First-principles data

Crystal, Space group, Case, Method, Remark, Total magnetic moment per atom [μB/atom]
PdNi2, Immm, "(100) surface, 3.9 Å film", DFT-PBEsol, -, 0.63
Ba₂UMnO₆, "Fm3̄m, No. 225", -, DFT-HSE06, -, 0.50
Ba2VO4, I4/mmm, "(001) surface, 6.6 Å film", DFT-PBEsol, -, 0.10
Mn₄VFeGe₂N₂, "I422, No. 97", -, DFT (LDA), doubtful, 0.91
MnRhCoZn, "F4̄3m, No. 216", -, DFT-HSE06, -, 1.47
Fe2Ir, Cmcm, -, DFT-r2SCAN, not the ground state; doubtful, 1.85
Ba₂SrFeO₆, "I4/m, No. 87", "(100) surface, slab thickness = 8.8 Å", DFT-HSE06, -, 0.40
MnCu₂Al Heusler alloy, -, "(110) surface, slab thickness = 8.3 Å", DFT-PBEsol, -, 0.94
ErAgTe₂, "P4̄2₁m, No. 113", -, DFT-PBEsol, -, 0.69
Co₃NiO₈, "R3̄m, No. 166", -, r2SCAN+rVV10, -, 0.25
NbCo₂, "P6₃/mmc, No. 194", "(101̄0) surface, slab thickness = 4.1 Å", DFT-HSE06, -, 1.10
MgFe₃C, "Pm3̄m, No. 221", -, DFT (LDA), -, 0.80
Ti₂V₄W₃, "P3̄m1, No. 164", "(101̄1) surface, slab thickness = 10.2 Å", HSEsol, -, 0.75
Ba₂NiB₂O₆, "C2/m, No. 12", "(010) surface, slab thickness = 7.9 Å", rMS-RPBEl, -, 0.18
FePt₂, "I4/mmm, No. 139", -, DFT-r2SCAN, -, 1.31
Nb₃CoC₄, "Pm3̄m, No. 221", -, r2SCAN+rVV10, -, 0.15